Calculated properties

Nb1 Ni14 Zn1 (P4/mmm, No. 123), Ru_{Ni} (site 4 of 5), 1 in 28
functional: r2SCAN+rVV10
mean density of states in a window of roughly ±0.4 eV centred on EF: 0.977 states/eV per atom
spin polarisation near the Fermi level: -65.56 %
total spin moment ms of the cell: 15.34 Bohr magnetons
maximum local spin moment: 0.980 Bohr magnetons

orthorhombic barium silicide
functional: hybrid DFT (HSE06)
theoretical widest gap in the density of states around EF: 1.276 eV
theoretical highest occupied to lowest unoccupied eigenvalue gap: 1.276 eV
experiment: band gap 1.3 eV (orthorhombic, BaSi2 type, 300 K, indirect; one of two listed values)

Cu1 Pd14 Ta1 (P4/mmm, No. 123)
functional: r2SCAN+rVV10
mean density of states in a window of roughly ±0.4 eV centred on EF: 0.954 states/eV per atom

InGaTe (P3m1)
functional: MACE-MPA-0 (machine-learned potential)
elastic stiffness c44: 27.25 GPa
polycrystalline Poisson's ratio ν (Hill average): 0.219
polycrystalline longitudinal elastic wave velocity vl: 2.855 km/s
polycrystalline shear wave velocity: 1.712 km/s
Debye characteristic temperature from elastic data: 185.4 K

Au1 Sn2 Sr1(0 0 1) surface (Cmcm, No. 63), 7.0 Å film
functional: DFT (PBEsol)
electron work function: 3.93 eV

Pt4 Ru5 (I4/mmm, No. 139), Au_{Pt}, 1 in 12
functional: hybrid DFT (HSE06)
mean density of states in a window of roughly ±0.4 eV centred on EF: 0.675 states/eV per atom

Hf4 Nb1 S10 (C2/m, No. 12)
functional: rVV10
mean density of states in a window of roughly ±0.4 eV centred on EF: 0.288 states/eV per atom
modulus of rigidity (Hill average): 26.53 GPa
VRH Young's modulus: 65.48 GPa
polycrystalline Poisson's ratio ν (Hill average): 0.234

infinite-layer CaCuO2
functional: DFT-LDA
mean density of states in a window of roughly ±0.4 eV centred on EF: 0.200 states/eV per atom

ZrTe2 (zirconium(IV) telluride) (R-3m, No. 166), two-dimensional (2D) nanosheet, 2 layers
functional: r2SCAN+D3(BJ)
average nearest-neighbor distance: 2.905 Å
vertical height h between the lowest and highest atoms: 10.53 Å
mean layer spacing: 6.982 Å

MoO2 (molybdenum(IV) oxide), (111) thin film, about 8 Å thick
functional: DFT-LDA
remark: doubtful
electron work function: 4.87 eV

Co1 Fe12 Ni3 (Pm-3m, No. 221)
functional: DFT-LDA
spin-orbit-induced magnetic anisotropy energy (positive for an easy axis): 0.000 meV per atom
magneto-crystalline anisotropy energy (MAE) per volume (positive values favour an easy axis): 0.000 MJ/m³
orbital part of the moment on the most strongly magnetic element: 0.051 Bohr magnetons
Fe3Co–Fe3Ni mixing energy (Fm-3m endmembers as reference): -1.181 meV per atom
polycrystalline Poisson's ratio ν (Hill average): 0.323
polycrystalline longitudinal elastic wave velocity vl: 6.112 km/s

Ni2 P2 Sc1 (I4/mmm, No. 139)
functional: DFT (PBEsol)
elastic stiffness c33: 309.2 GPa
elastic stiffness c44: 98.14 GPa
polycrystalline Poisson's ratio ν (Hill average): 0.292
polycrystalline longitudinal elastic wave velocity vl: 7.002 km/s
polycrystalline shear wave velocity: 3.797 km/s
Debye characteristic temperature from elastic data: 540.5 K

H1 K3 O1 S4 W1 (Pmn2_1, No. 31), I_{S} (site 2 of 3), 1 in 16
functional: DFT (PBEsol)
energy of substitution: 0.49 eV

I2 O7 Ti1 (Cmc2_1, No. 36), Va_{O}^{0} (site 4 of 4), 40-atom cell
functional: DFT (r2SCAN)
mean outward NN displacement Δr around the defect: 0.235 Å
largest displacement of a host atom: 0.715 Å

Au1 Ni2 Sn4(10-11) surface (R-3m, No. 166), 10.9 Å film
functional: r2SCAN+rVV10
mean density of states in a window of roughly ±0.2 eV centred on EF: 0.352 states/eV per atom

O5 Pb1 Ti2(1 0 0) surface (Pmmn, No. 59), 7.4 Å film
functional: WC
E_vac − E_VBM: 5.79 eV